Crystal; Space group; Method; Remark; ΔE_mix vs. P-43m Ba3SiO5 and P-43m Ca3SiO5 [meV per atom]
Ba2CaSiO5; P-42m; TM; doubtful: the cell and its end members may not have kept one structure; 52.38